Simulation summary

HSE12 run on α-ZrI2 (space group P21/m), sheet, 4 layers finished: calculated min. direct gap = 0.947 eV; vs expt.: bulk ZrI2 (α (β-MoTe2 type), P21/m): band gap 0.1 eV (approximate, electrical)
r²SCAN+D3(BJ) run on Hf₂Zr₂SnS₁₀ (space group C2/m), free-standing 2D crystal, 2L finished: calculated min. direct gap = 1.692 eV
HSE06 hybrid DFT run on K₂CdSiTe₄ (space group I-42m), (100) slab, slab thickness = 4.2 Å finished: calculated min. direct gap = 2.747 eV
GGA-PBEsol run on Sn₂Zr₃Se₈ (space group C2/m), (110) slab, slab thickness = 6.7 Å finished: calculated min. direct gap = 0.566 eV
WC run on LuTlPo₂ (space group R-3m), (11-20) slab, slab thickness = 8.8 Å finished: calculated min. direct gap = 1.203 eV
r²SCAN+D3(BJ)-ATM run on Ga5P3As2 (space group Cm), (010) surface, 7.8 Å film finished: calculated min. direct gap = 1.698 eV; vs expt.: GaP0.6As0.4 (alloy, F-43m): smallest direct gap 2.16 eV (polycrystal, 1e+17 carriers per cm³, 300 K, electroreflectance)
HISS run on ordered Rb₂S₀.₅Se₀.₅ (space group P4/mmm), (101) slab, slab thickness = 4.5 Å finished: calculated min. direct gap = 2.616 eV
r2SCAN meta-GGA run on HgZnS2, (110) film, about 8 Å thick (on the ordered crystal's own axes), with Te for the outermost S finished: calculated min. direct gap = 1.742 eV
r2SCAN meta-GGA run on NaBTiO₄ (space group I-4), (100) slab, slab thickness = 4.9 Å finished: calculated min. direct gap = 4.355 eV
HSE06 hybrid DFT run on BiVO₄ (space group C2), (100) slab, slab thickness = 9.5 Å finished: calculated min. direct gap = 3.905 eV
BEEF-vdW run on YZnSbO (space group P4/nmm), (100) surface, 8.1 Å film finished: calculated min. direct gap = 0.347 eV
HSE06 hybrid DFT run on LaTaO₄ (space group I4₁/a), (101) slab, slab thickness = 9.7 Å finished: calculated min. direct gap = 5.287 eV
HSE06 hybrid DFT run on Rb₂PdP₂ (space group Cmcm), (100) slab, slab thickness = 6.5 Å finished: calculated min. direct gap = 1.043 eV
HSE06@PBE run on ordered In₀.₅Al₀.₅P₀.₅As₀.₅ (space group Pmn2₁), (100) slab, slab thickness = 6.1 Å finished: calculated min. direct gap = 1.293 eV
DFT-LDA run on SiS (space group Cmc2₁), free-standing 2D crystal, 4L (remark: doubtful: the gap is so narrow that the bands may be crossed or inverted) finished: calculated min. direct gap = 0.101 eV
HSE06 hybrid DFT run on GaAlBAs₃ (space group Imm2), (100) slab, slab thickness = 9.4 Å finished: calculated min. direct gap = 1.252 eV